DFT results

the aqueous cleavage of the Si-O bond of Si(CH3)3-OSi(OH)3 (a cluster model of a silylated oxide or low-k film) by OH⁻, 3 further explicit waters, etchant at 1 mol/L, associative path / DLPNO-CCSD(T)/CBS//B3LYP-D4 plus ωB97M-V/SMD solvation (remark: this method missed its lab check) / Gibbs energy of the reactant complex relative to the separated reactants (25 °C) -10.4 kJ/mol / Gibbs energy of the first transition state relative to the separated reactants (Si-O forms, 25 °C) 75.8 kJ/mol / Gibbs energy of the intermediate relative to the separated reactants (adduct, 25 °C) 63.4 kJ/mol / Gibbs energy of the second transition state relative to the separated reactants (Si-O breaks, 25 °C) 71.8 kJ/mol / Gibbs energy of the product complex relative to the separated reactants (25 °C) 4.5 kJ/mol
aqueous cleavage of the Si-O bond of Si(OSiH3)3-OH (a cluster model of SiO2) by OH⁻, with 3 extra explicit water molecules and 1 M etchant, via an associative route / LC-ωPBE-D3(BJ)/SMD//B3LYP-D4 (remark: this method missed its lab check) / Gibbs energy of the reactant complex relative to the separated reactants (25 °C) -18.7 kJ/mol / Gibbs energy of the first transition state relative to the separated reactants (Si-O forms and 2 H transfers, 25 °C) 54.6 kJ/mol / Gibbs energy of the intermediate relative to the separated reactants (adduct, 25 °C) 3.9 kJ/mol / Gibbs energy of the second transition state relative to the separated reactants (Si-O breaks and 2 H transfers, 25 °C) 54.5 kJ/mol / Gibbs energy of the product complex relative to the separated reactants (25 °C) -20.5 kJ/mol
aqueous H$_{2}$O$_{2}$ oxidation of the Si–H bond in the SiGe model cluster Si(GeH$_{3}$)$_{2}$(OH)–H, stepwise oxidative pathway, 1 M etchant, 3 added explicit waters / LC-ωPBE-D3(BJ)/SMD//B3LYP-D4 (remark: this method missed its lab check) / Gibbs energy of the reactant complex relative to the separated reactants (25 °C) 22.8 kJ/mol / Gibbs energy of the intermediate relative to the separated reactants (adduct, 25 °C) 91.1 kJ/mol / Gibbs energy of the second transition state relative to the separated reactants (H-O forms, Si-H breaks, O-O breaks and H transfer, 25 °C) 138.2 kJ/mol / Gibbs energy of the product complex relative to the separated reactants (25 °C) -421.5 kJ/mol
the aqueous cleavage of the Ge-S bond of Ge(OH)3-SGeH3 (a cluster model of sulfur-passivated germanium) by water, 3 further explicit waters, in pure water, associative path / ωB97M-V/SMD//B3LYP-D4 (remark: this method missed its lab check) / Gibbs energy of the reactant complex relative to the separated reactants (25 °C) 14.6 kJ/mol / Gibbs energy of the first transition state relative to the separated reactants (Ge-O forms and 2 H transfers, 25 °C) 72.3 kJ/mol / Gibbs energy of the intermediate relative to the separated reactants (adduct, 25 °C) 72.0 kJ/mol / Gibbs energy of the second transition state relative to the separated reactants (Ge-S breaks, 25 °C) 90.3 kJ/mol / Gibbs energy of the product complex relative to the separated reactants (25 °C) 31.3 kJ/mol
aqueous etch step in which H2O cleaves the Ge-Ge bond of Ge(GeH$_{3}$)(SiH$_{3}$)(OH)-GeH$_{3}$ (cluster model of SiGe), 3 additional explicit water molecules, pure water, direct pathway without an adduct / ωB97M-V/C-PCM//B3LYP-D4 (remark: this method missed its lab check) / Gibbs energy of the reactant complex relative to the separated reactants (25 °C) 20.2 kJ/mol / Gibbs energy of the transition state relative to the separated reactants (Ge-O forms, Ge-Ge breaks and H transfer, 25 °C) 148.7 kJ/mol / Gibbs energy of the product complex relative to the separated reactants (25 °C) 22.7 kJ/mol
aqueous cleavage of the Si-O bond of Si(OSi(OH)3)2(OH)-OSi(OH)3 (a cluster model of SiO2) by acid hydrolysis with H3O⁺, with 3 extra explicit water molecules and 1 M etchant, via an associative route / ωB97M-V/SMD//B3LYP-D4 (remark: this method missed its lab check; probably too high, as the hydronium must stay beside the bond) / Gibbs energy of the reactant complex relative to the separated reactants (25 °C) 30.4 kJ/mol / Gibbs energy of the first transition state relative to the separated reactants (Si-O forms, 25 °C) 92.8 kJ/mol / Gibbs energy of the first intermediate relative to the separated reactants (adduct, 25 °C) 91.5 kJ/mol / Gibbs energy of the second intermediate relative to the separated reactants (adduct, 25 °C) 91.7 kJ/mol / Gibbs energy of the third transition state relative to the separated reactants (Si-O breaks and H transfer, 25 °C) 92.9 kJ/mol / Gibbs energy of the product complex relative to the separated reactants (25 °C) 51.2 kJ/mol
the aqueous cleavage of the Si-N bond of Si(OSi(OH)3)(OH)2-NHSiH3 (a cluster model of nitride with silica on it) by HF, 3 further explicit waters, etchant at 1 mol/L, associative path / LC-ωPBE-D3(BJ)/SMD//B3LYP-D4 (remark: this method missed its lab check) / Gibbs energy of the reactant complex relative to the separated reactants (25 °C) 22.7 kJ/mol / Gibbs energy of the first transition state relative to the separated reactants (Si-F forms, 25 °C) 39.3 kJ/mol / Gibbs energy of the intermediate relative to the separated reactants (adduct, 25 °C) -12.5 kJ/mol / Gibbs energy of the second transition state relative to the separated reactants (Si-N breaks, 25 °C) 0.6 kJ/mol / Gibbs energy of the product complex relative to the separated reactants (25 °C) -31.0 kJ/mol
aqueous cleavage of the Si-Si bond of Si(SiH3)(CH3)(OH)-SiH3 (a cluster model of silicon with carbon) by F⁻, with 3 extra explicit water molecules and 1 M etchant, via an associative route / ωB97M-V/C-PCM//B3LYP-D4 (remark: this method missed its lab check) / Gibbs energy of the reactant complex relative to the separated reactants (25 °C) 21.7 kJ/mol / Gibbs energy of the first transition state relative to the separated reactants (Si-F forms, 25 °C) 48.2 kJ/mol / Gibbs energy of the first intermediate relative to the separated reactants (adduct, 25 °C) 40.8 kJ/mol / Gibbs energy of the second transition state relative to the separated reactants (Si-Si breaks, 25 °C) 49.1 kJ/mol / Gibbs energy of the second intermediate relative to the separated reactants (with the bond broken and a new group on the center, 25 °C) 32.5 kJ/mol / Gibbs energy of the third transition state relative to the separated reactants (H transfer, 25 °C) 36.4 kJ/mol
Ge–O bond cleavage in Ge(OH)$_{2}$F-OGe(OH)$_{3}$ (a cluster model of GeO$_{2}$) by HF$_{2}$⁻ in aqueous solution, with 3 extra explicit water molecules and 1 M etchant, via an associative route / ωB97M-V/C-PCM//B3LYP-D4 (remark: this method missed its lab check) / Gibbs energy of the reactant complex relative to the separated reactants (25 °C) 6.2 kJ/mol / Gibbs energy of the first transition state relative to the separated reactants (Ge-F forms and H transfer, 25 °C) 15.8 kJ/mol / Gibbs energy of the first intermediate relative to the separated reactants (adduct, 25 °C) -32.2 kJ/mol / Gibbs energy of the second transition state relative to the separated reactants (Ge-F forms and H transfer, 25 °C) 9.7 kJ/mol / Gibbs energy of the second intermediate relative to the separated reactants (adduct, 25 °C) -15.7 kJ/mol / Gibbs energy of the third intermediate relative to the separated reactants (adduct, 25 °C) -25.2 kJ/mol
aqueous Si(OSiH$_{3}$)$_{3}$-OSiH$_{3}$ + F⁻ reaction (Si–O cleavage, SiO$_{2}$ cluster model), with 3 extra explicit water molecules and 1 M etchant, via an associative route / LC-ωPBE-D3(BJ)/SMD//B3LYP-D4 (remark: this method missed its lab check) / Gibbs energy of the reactant complex relative to the separated reactants (25 °C) 48.8 kJ/mol / Gibbs energy of the intermediate relative to the separated reactants (adduct, 25 °C) 37.6 kJ/mol / Gibbs energy of the second transition state relative to the separated reactants (Si-O breaks, 25 °C) 89.7 kJ/mol / Gibbs energy of the product complex relative to the separated reactants (25 °C) 46.6 kJ/mol
aqueous oxidation of the Si-Si bond of SiH(OSiH3)2-SiH3 (a cluster model of silicon's native oxide) by HO2⁻, stepwise oxidative pathway, 1 M etchant, 3 added explicit waters / ωB97M-V/C-PCM//B3LYP-D4 (remark: this method missed its lab check) / Gibbs energy of the reactant complex relative to the separated reactants (25 °C) 34.3 kJ/mol / Gibbs energy of the intermediate relative to the separated reactants (adduct, 25 °C) -18.5 kJ/mol / Gibbs energy of the second transition state relative to the separated reactants (Si-O forms, Si-Si breaks and O-O breaks, 25 °C) 19.2 kJ/mol / Gibbs energy of the product complex relative to the separated reactants (25 °C) -561.6 kJ/mol
neutral Si–O bond hydrolysis in SiF$_{3}$–OSi(OH)F$_{2}$ (SiO$_{2}$ cluster model) in water, associative pathway in pure water, 3 extra explicit H2O / ωB97M-V/SMD//B3LYP-D4 (remark: this method missed its lab check) / Gibbs energy of the reactant complex relative to the separated reactants (25 °C) 12.6 kJ/mol / Gibbs energy of the first intermediate relative to the separated reactants (adduct, 25 °C) -6.9 kJ/mol / Gibbs energy of the second transition state relative to the separated reactants (H transfer, 25 °C) -2.9 kJ/mol / Gibbs energy of the second intermediate relative to the separated reactants (adduct, 25 °C) -8.8 kJ/mol / Gibbs energy of the third transition state relative to the separated reactants (Si-O breaks and H transfer, 25 °C) 17.5 kJ/mol / Gibbs energy of the product complex relative to the separated reactants (25 °C) 8.6 kJ/mol
the aqueous cleavage of the Ga-P bond of Ga(OH)2(H2O)-PH2 (a cluster model of GaP) by acid hydrolysis with H3O⁺, 6 further explicit waters, etchant at 1 mol/L, hydrolysis / ωB97M-V/SMD//B3LYP-D4 (remark: this method missed its lab check; includes the metal's uptake of water; the metal may hold too few waters) / Gibbs energy of the reactant complex relative to the separated reactants (25 °C) -31.3 kJ/mol / Gibbs energy of the first transition state relative to the separated reactants (2 H transfers, 25 °C) 40.5 kJ/mol / Gibbs energy of the intermediate relative to the separated reactants (with the bond whole and no new group other than water on the metal, 25 °C) -14.5 kJ/mol / Gibbs energy of the product complex relative to the separated reactants (25 °C) -29.1 kJ/mol
splitting of GeF$_{3}$-OGe(OH)$_{3}$ (GeO$_{2}$ model cluster) at the Ge–O bond by H$_{2}$O$_{2}$ (its O–O bond remaining unbroken) under aqueous conditions, with 3 extra explicit water molecules and 1 M etchant, via an associative route / LC-ωPBE-D3(BJ)/SMD//B3LYP-D4 (remark: this method missed its lab check) / Gibbs energy of the reactant complex relative to the separated reactants (25 °C) 30.2 kJ/mol / Gibbs energy of the first intermediate relative to the separated reactants (adduct, 25 °C) -2.4 kJ/mol / Gibbs energy of the second intermediate relative to the separated reactants (adduct, 25 °C) -5.7 kJ/mol / Gibbs energy of the third transition state relative to the separated reactants (Ge-O forms, 25 °C) 3.6 kJ/mol / Gibbs energy of the third intermediate relative to the separated reactants (adduct, 25 °C) -10.7 kJ/mol / Gibbs energy of the fourth intermediate relative to the separated reactants (adduct, 25 °C) -29.4 kJ/mol
neutral Ge–Si bond hydrolysis in GeH$_{2}$(OH)–SiH$_{3}$ (SiGe cluster model) in water, 3 additional explicit water molecules, pure water, direct pathway without an adduct / PBE0-D3(BJ)/SMD//B3LYP-D4 (remark: this method missed its lab check) / Gibbs energy of the reactant complex relative to the separated reactants (25 °C) 8.0 kJ/mol / Gibbs energy of the first transition state relative to the separated reactants (Ge-O forms, Ge-Si breaks and H transfer, 25 °C) 162.2 kJ/mol / Gibbs energy of the intermediate relative to the separated reactants (with the bond broken and a new group on the center, 25 °C) 142.1 kJ/mol / Gibbs energy of the product complex relative to the separated reactants (25 °C) 3.7 kJ/mol
H$_{3}$O⁺-mediated hydrolysis of the Si–C bond of the SiC or SiCO model cluster Si(OH)$_{3}$-CH$_{2}$SiH$_{3}$ in water, no further explicit waters, etchant at 1 mol/L, direct path with no adduct / ωB97M-V/C-PCM//B3LYP-D4 (remark: this method missed its lab check; with so few waters the separated reactants lie too high, so the etchant seems too reactive) / Gibbs energy of the reactant complex relative to the separated reactants (25 °C) -13.9 kJ/mol / Gibbs energy of the first transition state relative to the separated reactants (H transfer, 25 °C) 102.6 kJ/mol / Gibbs energy of the intermediate relative to the separated reactants (with the bond whole, 25 °C) 61.2 kJ/mol / Gibbs energy of the second transition state relative to the separated reactants (Si-O forms and Si-C breaks, 25 °C) 67.6 kJ/mol / Gibbs energy of the product complex relative to the separated reactants (25 °C) -41.2 kJ/mol